the aqueous cleavage of the Si-Ge bond of Si(OH)-Ge at a corner of a ten-atom cage cut from silicon and capped with H, as on a (111) face, with Si elsewhere (a cluster model of SiGe) by OH⁻, 3 further explicit waters, etchant at 1 mol/L, direct path with no adduct | r2SCAN-D4/SMD//B3LYP-D4 (remark: this method missed its lab check; ωB97M-V's barriers for Ge and SiGe are far above those from measured etch rates) | Gibbs energy barrier at 25 °C (largest rise from the reactants or any minimum reached first) 64.0 kJ/mol | log10 of the Eyring rate per bond in s⁻¹ (25 °C, 1 mol/L of etchant) 1.6
amorphous In-Ga oxide (In:Ga = 3:1), O atom (of a hydroxyl; neighbours Ga at 2.11 Å (which has 6 O), In at 2.27 Å (6 O), In at 2.57 Å (6 O); H at 0.974 Å; 0.97 Å from the defect) at interstitial H (charge +1; as a hydroxyl; nearest metals Ga at 2.4 Å, In at 2.6 Å, In at 2.7 Å, In at 2.8 Å and In at 3.1 Å) | HSE06 on r2SCAN geometries (remark: such values missed their lab check; a learned potential made the glass) | quadrupole coupling C_Q of ¹⁷O -5.84 MHz | field-gradient asymmetry η 0.32
the gas-phase dissociative ionization e⁻ + Rh(iPr-amd)(C2H4) → Rh(iPr-amd)⁺ + C2H4 + 2 e⁻, iPr-amd: N,N'-diisopropylacetamidinato | ωB97M-V//ωB97X-D3(BJ) (remark: not checked against measurements) | thermochemical threshold energy at 0 K 7.94 eV
bare Ta(110) surface, N atom (in N2; bonded to N, and to 3 Ta of the surface; one of 2 alike) of reacted N2O (split into N2 (on Ta) and O (on Ta)), surface coverage 0.81 nm⁻² | RPBE ΔSCF on r2SCAN+rVV10 geometries (remark: other products may be lower) | core-level N 1s binding energy (from the Fermi level, calibrated to one measured line) 398.11 eV
4H-SiC, phosphorus-arsenic pair (PC–AsSi), at the h site of C and the k site of Si, spin moment 1 μB in charge state +1 and 0 μB in charge state 0 | HISS + one-dimensional multiphonon theory with HSE06 coupling (remark: one charge is never the lowest (negative U); the same atoms are lower as another defect; from an extrapolated curve; near or past the s-wave limit, so it only shows fast capture; such values missed their lab check badly, and real capture can be far faster) | direct multiphonon capture cross-section at 300 K (electron capture at charge +1) 2.1e-13 cm²
Cu_Ni at the coincidence interface of Pnma NiSi(010) and WC-type TaN(0001) terminated by Ta, Γ = 1/1.42 atoms/nm², 5:19 interface supercell, twisted by 7.4°, TaN lattice strained 3.5% and -3% | DFT (PBEsol) (remark: the same calculation in r2SCAN missed its lab check; an idealized interface, with no sites tried inside the TaN; the conductor would break within itself first) | Rice-Wang change in the work of separation per solute atom (negative if embrittling) (solute on the TaN fracture surface) 0.47 eV
periclase (MgO), nitrogen-lithium pair (NO–LiMg), charge +1, spin 1/2, about C1 symmetry, nucleus: O with 5 Mg at 2.02 to 2.07 Å and 1 Li at 2.30 Å, 2.73 Å from the atom with the most spin | PBEsol on HSE06 geometries (remark: this charge is never the stable one) | isotropic ¹⁷O hyperfine coupling a -2.80 MHz | axial ¹⁷O hyperfine coupling b (A∥ = a + 2b) -6.13 MHz | quadrupole coupling eQVzz/h of ¹⁷O 1.05 MHz | net spin on the atom (in its Voronoi cell) 0.037 electrons
Si(111), with one OH on each top Si atom, ordered monolayer of the silanetriol C18H40O3Si (O-H* + R-Si(OH)3 → O-Si(OH)2R* + H2O, R = octadecyl), 3.13 molecules per nm², 2 per cell | BEEF-vdW on rev-vdW-DF2 geometries (remark: not checked against measurements; the silanes aren't cross-linked) | reaction energy per molecule (from the uncoated surface and the gas, negative if favourable) -1.80 eV
aqueous scission of the silicon–oxygen bond in SiF₃-OSi(OH)₃ (a molecular model for SiO₂) by H₃PO₄ in the presence of H₃O⁺, 3 more waters included explicitly, 1 mol dm⁻³ etchant with its components already associated, proceeds associatively | LC-ωPBE-D3(BJ)/SMD//B3LYP-D4 (remark: this method missed its lab check) | Gibbs energy of the product complex relative to the separated reactants (25 °C) 31.5 kJ/mol
reaction AlCl3* → AlCl2* + Cl* on Al-terminated γ-TiAl(110) precovered with 8.8 CH3 per nm², 1.37 nm² of surface per periodic cell | r2SCAN+rVV10//rev-vdW-DF2 (remark: the same calculation in rev-vdW-DF2 missed its lab check on clean surfaces' barriers; the layer has a lower arrangement that the search missed; the surface itself rearranges; counts from the reactant's rearranged layer; the search may have missed a lower arrangement of the layer; may include a further rebuilding of the surface; the layer is metastable; any barrier to entering the layer is left out; no saddle, and the path may rise further; the slab's lower magnetic state isn't used) | energy of the proposed path's top relative to the gas-phase reactant -1.12 eV
Re [P6₃/mmc, hexagonal], vacancy-mediated lanthanum diffusion, substitutional on the Re site, paired with V_Re | r2SCAN meta-GGA (remark: this method missed its lab check on differences between solutes; may not be converged with the cell's size) | activation energy of diffusion with equilibrium vacancies 3.86 eV | activation energy of diffusion at a fixed vacancy concentration 0.61 eV
amorphous mixed oxide of indium, gallium and zinc in the atomic proportions 5:1:3, Zn atom (bonded to 4 O at 1.98 to 2.07 Å), defect-free, melt-quenched sample 5 | r2SCAN meta-GGA (remark: such values missed their lab check; a learned potential made the glass; the sign means little, as η is near 1) | quadrupole coupling C_Q of ⁶⁷Zn 17.8 MHz | field-gradient asymmetry η 0.95
Mg_2 cluster on a 1T-HfS₂ monolayer, adsorbed without reacting with the surface | r2SCAN+rVV10 (remark: this method missed its lab check; the program warned about an electronic state) | energy of the heaped or upright form less the flat-lying form 0.44 eV
breakup of the free Y(OAc)₃⁻ ion into separated Y(OAc)₂ and OAc⁻ fragments | ωB97M-V//ωB97X-D3(BJ) (remark: not checked against measurements; the ion is at best metastable) | dissociation energy at 0 K 2.69 eV
the reaction Al(hfac)(CH3)* → Al(CH3)* + hfac* on Rh(100), hfac: hexafluoroacetylacetonate | harmonic transition-state theory on rev-vdW-DF2 (remark: this method missed its lab check on barriers) | log10 of the forward rate constant in s⁻¹ (200 °C) 2.0 | log10 of the forward rate constant in s⁻¹ (300 °C) 4.0 | log10 of the forward rate constant in s⁻¹ (400 °C) 5.4 | log10 of the backward rate constant in s⁻¹ (300 °C, per site at unit coverages) 8.4
Mg at the coincidence interface of Cu(111) with two sheets of 2H-MoS2, lowest-energy site, one solute atom per 1.04 nm², 19:12 surface unit cell match, twist angle 6.6°, MoS₂ strain -0.2% and -0.2% | r2SCAN+rVV10 (remark: an idealized interface, with no sites tried inside the MoS2) | shortest Mg-Cu distance from the solute 2.57 Å | shortest Mg-S distance from the solute 2.71 Å | Bader charge of the Mg solute 1.61 e | Voronoi volume of the Mg solute 13.5 Å³
Ga/InP(110) (single adatom, bare surface) | r2SCAN+rVV10 (remark: this method missed its lab check on metal adatoms) | adsorption energy from the free atom (negative if bound) -2.081 eV
oxygen vacancy near the HfO₂/GaN(0001) interface, 0.8 Å inside the a-HfO₂ layer, measured from interface 1 with the Ga-face (0001) of GaN, site bonded to 1 Ga atoms and 2 Hf atoms | TASK (remark: one site in one model; includes a wider rearrangement of the stack; not converged with the cell's size; a lower structure may be missing; the same calculation in HSE06 missed its lab check) | effective correlation energy U (charge +1) 0.06 eV
reaction Pt(CH3)2(CO)2* → Pt(CH3)(CO)2* + CH3* on Si-terminated PtSi(011) (axes b < a < c) precovered with 2.5 H per nm², 1.58 nm² of surface per periodic cell | rev-vdW-DF2 | Pt-C distance in the transition state (breaking bond) 2.38 Å | magnitude of the transition state's imaginary frequency (rigid slab) 24 cm-1 | net Bader charge on the adsorbate in the transition state -1.03 e | zero-point correction to the forward barrier -0.03 eV
bilayer WSSe along the AbA BcB → AbA CaC sliding path (bottom layer S-W-Se, top layer Se-W-S, read upward), under +2% biaxial strain, stacking listed bottom to top, anions in uppercase | r2SCAN+rVV10 (remark: not checked against measurements) | sliding barrier per area 1.472 meV/Å² | peak interlayer shear stress 390 MPa | 2D elastic constant C11 of one layer 125.6 N/m | 2D elastic constant C12 of one layer 26.7 N/m
gaseous Ti(CH3O)2Br2 | ωB97X-D3(BJ) | dipole moment 4.59 D
P diffusion along the Σ7(321)[1̄11] STGB in fcc Ir | DFT (PBEsol) (remark: the same calculation in r2SCAN missed its lab check) | migration barrier of the pair of substitutional P and a vacancy on Ir sites (along [-111]) 1.47 eV | migration barrier of the pair of substitutional P and a vacancy on Ir sites (along [1-45]) 1.56 eV | migration barrier of the P interstitial or interstitialcy (along [-111]) 1.89 eV | migration barrier of the P interstitial or interstitialcy (along [1-45]) 2.63 eV
β-Si₃N₄(0001) (OH: 6.0 nm⁻², NH: 6.0 nm⁻²), etch step (*N)2(*NH)Si(OH) + HF(g) + H2O(g) → (*N)(*NH)SiF(OH) + *NH + H2O(g) (HF breaking the Si-N back bond (to *N), with H2O as the proton's relay), computational cell spanning 1.50 nm² in the surface plane | HSE06-D3(BJ)//r2SCAN+rVV10 (remark: not checked against measurements; the surface is metastable, as it has a lower form) | co-adsorption energy of both molecules before reaction (negative if bound) -1.17 eV | reaction energy (from the separated reactants to the separated products) 0.06 eV | reaction energy (from the separated reactants to the separated products, at the best site found) -0.16 eV | reaction energy (from the separated reactants to the adsorbed products, before desorption) -0.44 eV
an O vacancy with added F near the interface of amorphous Al2O3 on amorphous SiO2, 2.1 Å into the amorphous Al2O3 from interface 1 | HSE06 hybrid DFT (remark: one site in one model) | net spin moment (charge state +1) 0.00 μB | length of the F atom's shortest bond, to Al (charge state +1) 1.765 Å | intrinsic atomic orbital (IAO) charge of the F atom (charge state +1) -0.49 e
MgZnO₂, Pmc2₁ phase, with 6.25% of Mg replaced by Al (1.3 × 10^21 cm^-3), neutral dopants arranged periodically in an ordered alloy, fixed undoped r2SCAN cell, without spin-orbit interaction | HSE06 on r2SCAN geometries (remark: this method missed its lab check) | theoretical change in the band gap on doping (between the host-like band edges) -0.187 eV
zincblende ZnS(110) surface with one H₂S adsorbed per surface Zn atom and 1/3 of the molecules dissociated to SH + H, band of the S-H stretch of hydrogen-bonded SH2 bonded to Zn (one mode per cell) at the reacting site after the step S-H* + HfCl4 → S-HfCl3* + HCl, cell covering 1.2 square nanometres | r2SCAN+rVV10 (remark: the product may have lower forms; rough for a hydrogen-bonded group) | anharmonic wavenumber (Morse estimate) 2013 cm-1
one Ne atom on free-standing graphene with a four-atom hole (one C and its three neighbours) | rev-vdW-DF2 on r2SCAN+rVV10 geometries (remark: r2SCAN+rVV10 missed its lab check on the few such cases measured; partly strain, at r2SCAN+rVV10's lattice constant) | energy relative to the free gas (at the transition state for passing through) 1.65 eV | barrier to pass through the sheet from its physisorption well 1.69 eV
Zr [P6₃/mmc, hexagonal], decohesion between adjacent (101̄1) planes, split where the atomic layer spacing is 2.06 Å | r2SCAN meta-GGA (remark: r2SCAN probably overstates the clean faces' magnetism) | traction (at a rigid opening of 0.15 Å) 7.19 GPa | traction (at a rigid opening of 0.3 Å) 11.7 GPa | traction (at a rigid opening of 0.45 Å) 13.7 GPa | traction (at a rigid opening of 0.6 Å) 14.0 GPa | traction (at a rigid opening of 0.8 Å) 14.7 GPa | traction (at a rigid opening of 0.99 Å) 15.1 GPa
excess helium atom in a-Ta₄N₅, in one cell, at the highest saddle of the easiest endless path, with nearby atoms Ta 1.88, N 2.10, Ta 2.11, Ta 2.28 Å away | r2SCAN meta-GGA (remark: a learned potential made the glass) | imaginary vibrational frequency of He in the fixed host (lowest of three modes) 346 cm⁻¹ | vibrational frequency of He in the fixed host (middle of three modes) 616 cm⁻¹ | vibrational frequency of He in the fixed host (highest of three modes) 986 cm⁻¹
wurtzite GaN, nitrogen-iron pair (Nᵢ–Fe_Ga), M_tot = 4 μ_B at q = +2, M_tot = 3 μ_B at q = +1 | DD-r2SCAN (remark: may be a broken-symmetry spin state) | transition level above valence band (+2/+1) 0.41 eV | transition level below conduction band (+2/+1) 3.28 eV
H loss from Si₃H₈* to give SiH₃SiHSiH₃* and H* on the Si-terminated (112) facet of tetragonal-phase MoSi₂ already carrying 8.1 Cl adatoms per nm², 1.24 nm² of surface per periodic cell | rev-vdW-DF2 (remark: this method missed its lab check on clean surfaces' barriers; the surface itself rearranges; the layer has a lower arrangement that the search missed; the layer rearranges into a higher form than its reference, and a lower one may exist; may include a further rebuilding of the surface) | activation barrier from the adsorbed reactant 1.88 eV
W [Im-3m], randomly placed Pd atoms on W sites, 12.0 per 100 lattice sites | DFT (PBEsol) | shortest distance from Pd to the nearest Pd 2.72 Å | shortest distance from Pd to the nearest W 2.65 Å | shortest distance from W to the nearest W 2.60 Å